First-principles data

When LaBi6O4(PO4)4 [P-1] is calculated with r2SCAN shifted to the HSE06 gap, the index of refraction at 25° to the a-axis for a wavelength of 589 nm is 2.12, the refractive index n for 589 nm light polarised at 37° to the c axis is 2.25 and the refractive index n for 589 nm light polarised at 53° to the c axis is 2.66.
When BaMoF6 [R-3, rhombohedral] is calculated with r2SCAN+U shifted to the HSE06 gap, the n_⊥c (λ = 589 nm) is 1.55 and the refractive index n_c at 589 nm is 1.58.
When Na2ZrTeSe2 [C2/m, monoclinic] is calculated with r2SCAN+rVV10 shifted to the HSE06 gap, the refractive index n for 589 nm light polarised almost normal to the a–b plane is 3.16, the index of refraction at 8° to the a-axis for a wavelength of 589 nm is 3.63 and the refractive index n along [010] at λ = 589 nm is 3.68.
We ran r2SCAN+rVV10 shifted to the HSE06 gap on Rb8O3Cl2 [C2/m, monoclinic] and found that its index of refraction at 50° to the a-axis for a wavelength of 589 nm is 1.75, its refractive index n for 589 nm light polarised at 31° to the c axis is 1.81 and its refractive index n along [010] at λ = 589 nm is 1.83.
When olivine-type LiScSiO4 is calculated with r2SCAN shifted to the HSE06 gap, the a-axis refractive index at 589 nm is 1.78, the refractive index n along [010] at λ = 589 nm is 1.76 and the refractive index n_c at 589 nm is 1.74.
When Pb2O(CO3) [P212121] is calculated with r2SCAN shifted to the HSE06 gap, the a-axis refractive index at 589 nm is 2.14, the refractive index n along [010] at λ = 589 nm is 2.01 and the refractive index n_c at 589 nm is 2.14.
We ran r2SCAN shifted to the HSE06 gap on Li3AuO3 [P42/mnm] and found that its n_⊥c (λ = 589 nm) is 2.27 and its refractive index n_c at 589 nm is 1.80.
When Na2CaZn2S4 [C2/m, monoclinic] is calculated with r2SCAN shifted to the HSE06 gap, the refractive index n for 589 nm light polarised at 19° to the c axis is 2.12, the refractive index n along [010] at λ = 589 nm is 2.18 and the index of refraction at 50° to the a-axis for a wavelength of 589 nm is 2.20.
We ran r2SCAN shifted to the HSE06 gap on Rb2KPuO5 [Immm, orthorhombic] and found that its a-axis refractive index at 589 nm is 2.02, its refractive index n along [010] at λ = 589 nm is 1.97 and its refractive index n_c at 589 nm is 1.99.
We ran r2SCAN+rVV10 shifted to the HSE06 gap on ordered BaAgAs0.5P0.5 [P-6m2, hexagonal] and found that its n_⊥c (λ = 589 nm) is 4.52 and its refractive index n_c at 589 nm is 3.54.
When Fr2YbBr4 [I4/mmm] is calculated with r2SCAN+rVV10 shifted to the HSE06 gap, the n_⊥c (λ = 589 nm) is 1.74 and the refractive index n_c at 589 nm is 1.72.
When Tl2TeI6 [P2_1/c, monoclinic] is calculated with r2SCAN+rVV10 shifted to the HSE06 gap, the refractive index n along [010] at λ = 589 nm is 3.43, the index of refraction at 589 nm approximately perpendicular to the bc-plane is 3.46 and the refractive index n for 589 nm light polarised at 9° to the c axis is 3.57.
When RhSbAs [P2_1/c, monoclinic] is calculated with r2SCAN shifted to the HSE06 gap, the refractive index n along [010] at λ = 589 nm is 4.56, the index of refraction at 32° to the a-axis for a wavelength of 589 nm is 5.04 and the refractive index n for 589 nm light polarised at 57° to the c axis is 5.46.
When Bi2NiHfO6 [P2_1/c, monoclinic] is calculated with r2SCAN+U shifted to the HSE06 gap, the refractive index n along [010] at λ = 589 nm is 2.47, the refractive index n for 589 nm light polarised almost normal to the a–b plane is 2.49 and the index of refraction at 10° to the a-axis for a wavelength of 589 nm is 2.52.
When CsCuHgS2 [P2/c, monoclinic] is calculated with r2SCAN+rVV10 shifted to the HSE06 gap, the index of refraction at 50° to the a-axis for a wavelength of 589 nm is 2.34, the refractive index n along [010] at λ = 589 nm is 2.51 and the refractive index n for 589 nm light polarised at 24° to the c axis is 2.57.
We ran r2SCAN+rVV10 shifted to the HSE06 gap on BaAgBr3 [C2/m, monoclinic] and found that its refractive index n for 589 nm light polarised at 36° to the c axis is 1.91, its refractive index n along [010] at λ = 589 nm is 1.92 and its index of refraction at 35° to the a-axis for a wavelength of 589 nm is 1.96.